{"compound": "wurtzite AlN", "space_group": "P63mc", "system": "S on N's site next to S on N's site, charge 0", "method": "r²SCAN", "net Bader charge of one aluminum atom located 3.3 Å from the centre of the defect [e]": 2.32, "net Bader charge of one nitrogen atom located 3.5 Å from the centre of the defect [e]": -2.39, "mean Bader charge on 2 Al atoms at 3.6 Å from the defect centre [e]": 2.38, "net Bader charge of one aluminum atom located 3.9 Å from the centre of the defect [e]": 2.36, "mean Bader charge on 2 N atoms at 4.1 Å from the defect centre [e]": -2.39, "net Bader charge of one nitrogen atom located 4.3 Å from the centre of the defect [e]": -2.41}
{"compound": "clean ZrN(100) surface after uptake of 9.5 S atoms/nm²", "system": "0.84 nm² slab cell", "method": "RPBE//r2SCAN+rVV10", "remark": "a rebuilt layer, which a real surface needn't reach; the slab may be too thin", "Φ [eV]": 6.04, "change in surface work function compared with the surface before modification [eV]": 3.92}
{"compound": "zinc-blende InAs", "system": "vanadium dopant on an In site, charge q = 0, 2S = 2, n_def = 1×10²⁰ cm⁻³", "method": "PBEsol (partly with r2SCAN force constants) + T-matrix and Boltzmann transport", "remark": "the same calculation in r2SCAN missed its lab check; leaves out scattering by the defect's spin or reorientation; the host's gap nearly or wholly closes in this functional", "κ_L at 200 K [W m⁻¹ K⁻¹]": 21.8, "κ_L at 400 K [W m⁻¹ K⁻¹]": 10.9, "κ_L at 600 K [W m⁻¹ K⁻¹]": 7.02}
{"compound": "sapphire (Al2O3)", "system": "Cl–Zr complex (Cl_O–Zr_Al), charge +1, spin 1/2, about C1 symmetry, nucleus: Cl with 3 Al at 2.13 to 2.27 Å and 1 Zr at 2.39 Å, part of the defect, 2.39 Å from the atom with the most spin", "method": "r2SCAN on HSE06 geometries", "C_Q(³⁵Cl) [MHz]": 14.2, "net spin within the atom's Voronoi cell [electrons]": 0.051}
{"compound": "hydroxylated hexagonal La2O3(0001) (10.0 OH/nm²)", "system": "Cl atom (bonded to Mo; accepting an H bond from O) of intact adsorbed MoO2Cl2, surface coverage 0.83 nm⁻²", "method": "r2SCAN on r2SCAN+rVV10 geometries", "remark": "one of several forms of this termination; the surface is metastable, as it has a lower form; partly dissociated, with a bond stretched by over 18%; a bond of the surface opens", "Q_Bader of Cl (ground state) [e]": -0.59}
{"compound": "m-ZrO2", "system": "O self-interstitial (O_i), total magnetic moment 1 μB for q = -1 and 0 μB for q = -2", "method": "HISS + one-dimensional multiphonon theory with HSE06 coupling", "remark": "one charge is never the lowest (negative U); the host also self-traps holes; from an extrapolated curve; such values missed their lab check badly, and real capture can be far faster", "hole capture cross-section σ_p at 300 K via direct multiphonon emission, defect charge q = -2 before capture [cm²]": 1.4e-15}
{"compound": "reaction of adsorbed MoO2Br2 with adsorbed B to give adsorbed MoO2Br and adsorbed BBr on Mo(110) pre-covered with 23.2 B atoms per nm²", "system": "slab cell with a surface area of 1.12 nm²", "method": "r2SCAN+rVV10//rev-vdW-DF2", "remark": "the same calculation in rev-vdW-DF2 missed its lab check on clean surfaces' barriers; a ligand has nearly left the adsorbed molecule", "activation energy relative to the separately adsorbed reactants [eV]": 0.93}
{"compound": "tetragonal P42/nmc ZrO2 co-doped with Al on 6.25% of cation sites and Cl on 3.12% of anion sites", "system": "zero stress, one Zr30Al2O62Cl2 special quasirandom structure (SQS)", "method": "r²SCAN", "remark": "not checked against measurements", "mean high-frequency relative permittivity": 4.96}
{"compound": "a single Cu adatom on monolayer 1T-HfSe2", "method": "rev-vdW-DF2", "remark": "the same calculation in r2SCAN+rVV10 missed its lab check on metal adatoms", "adsorption energy referenced to the isolated gas-phase atom (negative if bound) [eV]": -2.580}
{"compound": "In-Ga-Zn oxide (amorphous, 2:1:1 metal atomic ratio)", "system": "hydroxyl's H at an O vacancy holding two H (charge +2)", "method": "r²SCAN", "remark": "such values missed their lab check, which had only other elements; a learned potential made the glass; some sites include a lasting rearrangement of the glass", "unsigned quadrupolar coupling C_Q of the ²H nucleus, average of 8 sites [MHz]": 0.239, "unsigned quadrupolar coupling C_Q of the ²H nucleus, lowest value among 8 sites [MHz]": 0.177, "magnitude of the ²H NQCC C_Q, highest of 8 sites [MHz]": 0.290, "1σ scatter of absolute ²H C_Q values over 8 sites [MHz]": 0.042}
{"compound": "antipolar orthorhombic (Pbca) HfO2 with La on 6.25% of the cation sites and V on 6.25% of the cation sites", "system": "stress-free, one quasi-random Hf28La2V2O64 cell", "method": "r2SCAN+rVV10", "average Bader charge per La atom [e]": 2.15, "average Bader charge per Hf atom [e]": 2.73, "average Bader charge per V atom [e]": 2.34, "average Bader charge per O atom [e]": -1.33}
{"compound": "clean MgO(100)", "system": "surface Mg atom (bonded to 3 O, and to C of the adsorbate; 0.5 Å above the adsorbate-free surface's top heavy atom) beside the adsorbed product of the step AlMe3 → AlMe2* + Me*, surface coverage 0.71 nm⁻²", "method": "HSE06 ΔSCF on r2SCAN+rVV10 geometries", "remark": "its lab check passed, but had no case like this; the product may have lower forms", "Mg 2p3/2 binding energy shift relative to the substrate peak [eV]": -0.10}